Computed values

## monoclinic HfO2 (P21/c), N–H defect pair (N(i)–H(i)), net spin 1 μB at charge -1 and 0 μB at charge -2, in a metastable form at charge -2
r2SCAN meta-GGA results
remark: one charge is never the lowest (negative U); the same atoms are lower as another defect; the host also self-traps holes; such barriers missed their lab check, and real ones can be far lower
Marcus barrier for hole capture in charge state -2: 0.07 eV

## diamond cubic Si (Fd-3m), interstitial H, net spin 1 μB at charge 0 and 0 μB at charge -1, in a metastable form at charge 0
HISS results
remark: one charge is never the lowest (negative U); other motions may carry the capture; such barriers missed their lab check, and real ones can be far lower
Marcus barrier for hole capture in charge state -1: 0.40 eV

## 4H-SiC (P63mc), O on C's site, on the hexagonal site of C, net spin 0 μB at charge +2 and 1 μB at charge +1
HSE06 hybrid DFT results
remark: other motions may carry the capture; the carrier moves to other atoms on the way, and a lower barrier may exist; such barriers missed their lab check, and real ones can be far lower
Marcus activation energy for electron capture by the defect in charge state +2: 0.10 eV

## α-quartz SiO2, Mg-on-Si substitution, net spin 1 μB at charge +1 and 0 μB at charge 0
DD-r2SCAN results
remark: it has rearranged away from the named sites; the same atoms are lower as another defect; such barriers missed their lab check, and real ones can be far lower
Marcus barrier for hole capture in charge state 0: 0.23 eV

## GaN, Ge-on-N substitution, net spin 2 μB at charge +1 and 1 μB at charge 0
HSE06 hybrid DFT results
remark: such barriers missed their lab check, and real ones can be far lower
Marcus activation energy for electron capture by the defect in charge state +1: 0.84 eV
Marcus barrier for hole capture in charge state 0: 0.29 eV